Computed values

Si-O scission by HF(aq) in Si(OH)3-OAl(OH)2(H2O) (Al silicate cluster), extra explicit waters: 3, etchant: 1 M, mechanism: associative by ωB97M-V/C-PCM//B3LYP-D4 (remark: this method missed its lab check; in ωB97M-V/SMD it lies below a neighboring minimum, so is no barrier from that side; includes the metal's uptake of water; the metal may hold too few waters; forms with a further bridge, which can be much lower, were left out) → free energy at 25 °C of the second activated complex (2 hydrogen transfers) relative to the sum of the individual reactant free energies 32.3 kJ/mol
NH3-facilitated splitting of the Si–N linkage of Si(NH2)2(OH)-NHSiH3 (a molecular model of silicon nitride) by water in aqueous media, extra explicit waters: 3, etchant: 1 M, mechanism: associative by r2SCAN-D4/SMD//B3LYP-D4 (remark: this method missed its lab check; in ωB97M-V/SMD it lies below a neighboring minimum, so is no barrier from that side) → ΔG of TS2 vs. separated reactants (H transfer, 25 °C) 34.1 kJ/mol, G(TS4) − G(separated reactants) for H transfer at 25 °C 15.3 kJ/mol
the aqueous cleavage of the Si-C bond of Si(CH3)3-CH3 (a cluster model of a low-k organosilicate) by water, 3 further explicit waters, in pure water, dissociative path by PBE0-D3(BJ)/SMD//B3LYP-D4 (remark: this method missed its lab check; no saddle was found, so a constrained structure stands in for it) → free energy of the second transition state (Si–O bond formation and hydrogen transfer) with respect to the isolated reactants at 25 °C 208.5 kJ/mol
the aqueous cleavage of the Si-O bond of Si(OSiH3)2(OH)-OSiH3 (a cluster model of SiO2) by HF, 3 further explicit waters, etchant at 1 mol/L, associative path by LC-ωPBE-D3(BJ)/SMD//B3LYP-D4 (remark: this method missed its lab check; in ωB97M-V/SMD it lies below a neighboring minimum, so is no barrier from that side) → ΔG of TS2 vs. separated reactants (H transfer, 25 °C) 46.1 kJ/mol, free energy at 25 °C of the third activated complex (cleavage of the Si-O bond) with the separated reactants taken as zero 48.4 kJ/mol
silicon nitride wet-etch step in which H2O cleaves the Si-N bond of the model cluster Si(OH)3-NH2 in aqueous solution, associative reaction in pure water with 4 more waters included explicitly by LC-ωPBE-D3(BJ)/SMD//B3LYP-D4 (remark: this method missed its lab check; in ωB97M-V/SMD it lies below a neighboring minimum, so is no barrier from that side) → free energy at 25 °C of the second activated complex (2 hydrogen transfers) relative to the sum of the individual reactant free energies 41.0 kJ/mol
the aqueous cleavage of the Si-O bond of Si(OH)3-OZr(OH)3 (a cluster model of a silicate of Zr) by water (helped by H3PO4), 3 further explicit waters, etchant at 1 mol/L, associative path by PBE0-D3(BJ)/SMD//B3LYP-D4 (remark: this method missed its lab check; in ωB97M-V/SMD it lies below a neighboring minimum, so is no barrier from that side; includes the metal's uptake of water; the metal may hold too few waters; forms with a further bridge, which can be much lower, were left out) → ΔG of TS2 vs. separated reactants (H transfer, 25 °C) 12.7 kJ/mol
H3O⁺-assisted cleavage of the Si–N bond of Si(NHSiH3)2(NH2)-NHSiH3 (a Si3N4 model cluster) by HF in water, 3 additional explicit water molecules, 1 M preassociated etchant, associative pathway by ωB97M-V/SMD//B3LYP-D4 (remark: this method missed its lab check; in ωB97M-V/SMD it lies below a neighboring minimum, so is no barrier from that side) → ΔG of TS2 vs. separated reactants (H transfer, 25 °C) -57.6 kJ/mol
aqueous cleavage of the Si-O bond of Si(OH)-O at a corner of the cage Si4O6, whose other corners bear H (a cluster model of SiO2) by HF, extra explicit waters: 3, etchant: 1 M, mechanism: associative by ωB97M-V/C-PCM//B3LYP-D4 (remark: this method missed its lab check; in ωB97M-V/SMD it lies below a neighboring minimum, so is no barrier from that side) → free-energy change from the separated reactants to the second transition state (Si–O bond scission accompanied by hydrogen transfer) at 25 °C 27.5 kJ/mol
NH3-promoted aqueous hydrolysis of the Si-Si bond of Si(SiH3)2(OH)-SiH3 (Si cluster model), extra explicit waters: 3, etchant: 1 M, mechanism: associative by PBE0-D3(BJ)/SMD//B3LYP-D4 (remark: this method missed its lab check; no saddle was found, so a constrained structure stands in for it) → Gibbs energy change from the separated reactants to transition state 2 (Si–Si bond scission) at 25 °C 84.4 kJ/mol
Si(OSiH3)(OH)2-OSiH3 + 2 HF reaction (aqueous, Si-O cleavage, SiO2 cluster model), 3 additional explicit water molecules, 1 M preassociated etchant, associative pathway by ωB97M-V/SMD//B3LYP-D4 (remark: this method missed its lab check; in ωB97M-V/SMD it lies below a neighboring minimum, so is no barrier from that side) → ΔG of TS2 vs. separated reactants (H transfer, 25 °C) 42.4 kJ/mol
breaking of the Si-N bond in a cluster model of SiCN, Si(CH3)2(NH2)-NHSiH3, on reaction with HF in the aqueous phase, extra explicit waters: 3, etchant: 1 M, mechanism: associative by ωB97M-V/SMD//B3LYP-D4 (remark: this method missed its lab check; in ωB97M-V/SMD it lies below a neighboring minimum, so is no barrier from that side) → ΔG of TS2 vs. separated reactants (H transfer, 25 °C) 23.2 kJ/mol
attack of HF2⁻ in water that breaks the Si-Si bond (SiH2-SiH2) of cyclic SiH2(SiH2)4 (an a-Si cluster model), extra explicit waters: 3, etchant: 1 M, mechanism: associative by PBE0-D3(BJ)/SMD//B3LYP-D4 (remark: this method missed its lab check; no saddle was found, so a constrained structure stands in for it; in ωB97M-V/SMD it lies below a neighboring minimum, so is no barrier from that side) → Gibbs energy change from the separated reactants to transition state 2 (Si–Si bond scission) at 25 °C 89.5 kJ/mol
aqueous cleavage of the Si-Ge bond of Si(OSiH3)(GeH3)2-GeH3 (a cluster model of SiGe under its native oxide) by F⁻, extra explicit waters: 3, etchant: 1 M, mechanism: associative by LC-ωPBE-D3(BJ)/SMD//B3LYP-D4 (remark: this method missed its lab check; no saddle was found, so a constrained structure stands in for it) → G_rel(TS2) at 25 °C (Si–Ge bond rupture, isolated reactants = 0) 71.7 kJ/mol
the aqueous cleavage of the Hf-N bond of Hf(OH)3-NHHf(OH)3 (a cluster model of the oxidised surface of a nitride of Hf) by H2O2 (keeping its O-O bond), 3 further explicit waters, etchant at 1 mol/L, a path on which the metal first binds the new group by ωB97M-V/SMD//B3LYP-D4 (remark: this method missed its lab check; in ωB97M-V/SMD it lies below a neighboring minimum, so is no barrier from that side; includes the metal's uptake of water; the metal may hold too few waters; forms with a further bridge, which can be much lower, were left out) → free energy of the second transition state (Hf–O bond formation and hydrogen transfer) with respect to the isolated reactants at 25 °C -171.1 kJ/mol
F⁻-assisted Ge–Si hydrolysis step in the aqueous etching of SiGe (modeled by the GeH2(SiH3)-SiH3 cluster), reactants plus 3 explicit H2O, etchant conc. 1 M, direct non-adduct route by ωB97M-V/C-PCM//B3LYP-D4 (remark: this method missed its lab check; in ωB97M-V/SMD it lies below a neighboring minimum, so is no barrier from that side) → free energy at 25 °C of the second activated complex (2 hydrogen transfers) relative to the sum of the individual reactant free energies 163.5 kJ/mol
B–O bond cleavage in BF2-OSi(OH)3 (a borosilicate glass cluster model) by H3PO4 in aqueous solution, extra explicit waters: 3, etchant: 1 M, mechanism: associative by ωB97M-V/SMD//B3LYP-D4 (remark: this method missed its lab check; in ωB97M-V/SMD it lies below a neighboring minimum, so is no barrier from that side) → free energy at 25 °C of the second activated complex (2 hydrogen transfers) relative to the sum of the individual reactant free energies -15.6 kJ/mol
aqueous cleavage of the Si-N bond of Si(NH2)2(OH)-NHSiH3 (a cluster model of silicon nitride) by H2O2 (keeping its O-O bond), extra explicit waters: 3, etchant: 1 M, mechanism: associative by PBE0-D3(BJ)/SMD//B3LYP-D4 (remark: this method missed its lab check; in ωB97M-V/SMD it lies below a neighboring minimum, so is no barrier from that side) → ΔG of TS2 vs. separated reactants (H transfer, 25 °C) 14.6 kJ/mol
rupture of the Si–N linkage of SiF3–NHSiH3 (a molecular model of silicon nitride) on reaction with the F⁻ ion in water, no further explicit waters, etchant at 1 mol/L, associative path by LC-ωPBE-D3(BJ)/SMD//B3LYP-D4 (remark: this method missed its lab check; no saddle was found, so a constrained structure stands in for it; with so few waters the separated reactants lie too high, so the etchant seems too reactive) → G_rel(TS2) at 25 °C (Si–N bond rupture, isolated reactants = 0) 126.5 kJ/mol
Ge-Ge bond cleavage by NH3 in the germanium cluster model GeH2(GeH3)-GeH3 in water, reactants plus 3 explicit H2O, etchant conc. 1 M, direct non-adduct route by ωB97M-V/C-PCM//B3LYP-D4 (remark: this method missed its lab check; no saddle was found, so a constrained structure stands in for it) → G(TS2) − ΣG(isolated reactants) for the Ge–O bond-forming step at 25 °C 163.5 kJ/mol
the aqueous cleavage of the Si-C bond of Si(OSiH3)2(OH)-CH3 (a cluster model of a low-k organosilicate) by acid hydrolysis with H3O⁺, 3 further explicit waters, etchant at 1 mol/L, dissociative path by ωB97M-V/SMD//B3LYP-D4 (remark: this method missed its lab check; in ωB97M-V/SMD it lies below a neighboring minimum, so is no barrier from that side; probably too high, as the hydronium must stay beside the bond) → Gibbs energy of the second transition state relative to the separated reactants (Si-C forms and H transfer, 25 °C) 182.9 kJ/mol
neutral aqueous hydrolysis of SiF3–OSiH3 (a cluster mimicking SiO2) at the Si–O bond, associative reaction in pure water with 3 more waters included explicitly by ωB97M-V/SMD//B3LYP-D4 (remark: this method missed its lab check; in ωB97M-V/SMD it lies below a neighboring minimum, so is no barrier from that side) → ΔG of TS2 vs. separated reactants (H transfer, 25 °C) 8.8 kJ/mol
reaction in which HF, acting with the H3O⁺ cation, splits the Y–O bond of Y(OH)2(H2O)–OSi(OH)3 (a cluster model of yttrium silicate) in water, 3 additional explicit water molecules, 1 M preassociated etchant, incoming ligand binds to the metal first by ωB97M-V/C-PCM//B3LYP-D4 (remark: this method missed its lab check; in ωB97M-V/SMD it lies below a neighboring minimum, so is no barrier from that side; includes the metal's uptake of water; the metal may hold too few waters; forms with a further bridge, which can be much lower, were left out) → free energy at 25 °C of the second activated complex (2 hydrogen transfers) relative to the sum of the individual reactant free energies -195.1 kJ/mol, free energy at 25 °C of the third activated complex (cleavage of the Y-O bond) with the separated reactants taken as zero -178.9 kJ/mol
oxidation of the Ge-Si bond in the SiGe cluster model Ge(GeH3)(SiH3)(OH)-SiH3 by aqueous peracetic acid, multistep oxidation in 1 M etchant with 3 extra explicit solvent waters by ωB97M-V/SMD//B3LYP-D4 (remark: this method missed its lab check; in ωB97M-V/SMD it lies below a neighboring minimum, so is no barrier from that side) → ΔG of TS2 vs. separated reactants (H transfer, 25 °C) 65.9 kJ/mol
the aqueous cleavage of the Si-As bond of Si(OH)3-AsH2 (a cluster model of arsenic-doped silicon) by F⁻, 3 further explicit waters, etchant at 1 mol/L, associative path by ωB97M-V/C-PCM//B3LYP-D4 (remark: this method missed its lab check; in ωB97M-V/SMD it lies below a neighboring minimum, so is no barrier from that side) → G_rel(TS2) at 25 °C (Si–As bond rupture, isolated reactants = 0) 11.7 kJ/mol
aqueous cleavage of the Si-O bond of SiF-O at a corner of the cage Si4O6, whose other corners bear H (a cluster model of SiO2) by HF with H3O⁺, 3 additional explicit water molecules, 1 M preassociated etchant, associative pathway by ωB97M-V/SMD//B3LYP-D4 (remark: this method missed its lab check; in ωB97M-V/SMD it lies below a neighboring minimum, so is no barrier from that side) → free-energy change from the separated reactants to the second transition state (Si–O bond scission accompanied by hydrogen transfer) at 25 °C 22.3 kJ/mol
OH⁻ attack on SiH(GeH3)F–H (molecular model of SiGe) in water with rupture of the Si–H bond, extra explicit waters: 3, etchant: 1 M, mechanism: associative by LC-ωPBE-D3(BJ)/SMD//B3LYP-D4 (remark: this method missed its lab check; no saddle was found, so a constrained structure stands in for it) → G_rel(TS2) at 25 °C (Si–H bond rupture, isolated reactants = 0) 37.5 kJ/mol
the aqueous cleavage of the Si-Si bond of SiHF-Si on an edge of a ten-atom cage cut from silicon and capped with H, as on a (100) face (a cluster model of silicon) by OH⁻, 3 further explicit waters, etchant at 1 mol/L, associative path by ωB97M-V/C-PCM//B3LYP-D4 (remark: this method missed its lab check; no saddle was found, so a constrained structure stands in for it) → Gibbs energy change from the separated reactants to transition state 2 (Si–Si bond scission) at 25 °C -28.6 kJ/mol
Si–O bond cleavage in Si(OH)3-OB(OH)2 (a borosilicate glass cluster model) by HF in aqueous solution, extra explicit waters: 3, etchant: 1 M, mechanism: associative by ωB97M-V/C-PCM//B3LYP-D4 (remark: this method missed its lab check; in ωB97M-V/SMD it lies below a neighboring minimum, so is no barrier from that side) → ΔG of TS2 vs. separated reactants (H transfer, 25 °C) 30.2 kJ/mol, free energy at 25 °C of the third activated complex (cleavage of the Si-O bond) with the separated reactants taken as zero 29.2 kJ/mol
breaking of the Si-O bond in a cluster model of SiO2, Si(OH)3-OSiH3, on reaction with HF in the aqueous phase, extra explicit waters: 2, etchant: 1 M, mechanism: associative by PBE0-D3(BJ)/SMD//B3LYP-D4 (remark: this method missed its lab check; in ωB97M-V/SMD it lies below a neighboring minimum, so is no barrier from that side) → ΔG of TS2 vs. separated reactants (H transfer, 25 °C) 44.7 kJ/mol, free energy at 25 °C of the third activated complex (cleavage of the Si-O bond) with the separated reactants taken as zero 45.1 kJ/mol
the aqueous cleavage of the Si-O bond of SiH3-OH by F⁻, 3 further explicit waters, etchant at 1 mol/L, associative path by r2SCAN-D4/SMD//B3LYP-D4 (remark: this method missed its lab check; no saddle was found, so a constrained structure stands in for it) → free-energy change from the separated reactants to the second transition state (Si–O bond scission accompanied by hydrogen transfer) at 25 °C 77.3 kJ/mol
H2SO4-facilitated splitting of the Si–N linkage of Si(NH2)3-NH2 (a molecular model of silicon nitride) by water in aqueous media, 3 additional explicit water molecules, 1 M preassociated etchant, associative pathway by ωB97M-V/C-PCM//B3LYP-D4 (remark: this method missed its lab check; in ωB97M-V/SMD it lies below a neighboring minimum, so is no barrier from that side) → ΔG of TS2 vs. separated reactants (H transfer, 25 °C) -66.2 kJ/mol
aqueous-phase Ge–F hydrolysis of Ge(OH)3-F by H2O, associative reaction in pure water with 3 more waters included explicitly by ωB97M-V/SMD//B3LYP-D4 (remark: this method missed its lab check; in ωB97M-V/SMD it lies below a neighboring minimum, so is no barrier from that side) → ΔG of TS2 vs. separated reactants (H transfer, 25 °C) 11.4 kJ/mol